First-principles data

## Cl-terminated Si(001)-(2×1), reaction SiH2(g) + Cl* → SiH2Cl* (insertion in a surface bond) at a surface Ge atom next to Ge, 2.36 nm² cell
r²SCAN+rVV10 results
Si-Ge internuclear distance across the new bond in the optimized product structure: 2.39 Å
Si-Cl internuclear distance across the new bond in the optimized product structure: 2.04 Å